Calculated properties

Calculations on SrMnAs in P4/nmm (under 4.5 GPa) with BLYP yield a magnetic moment of 0.67 μB per atom.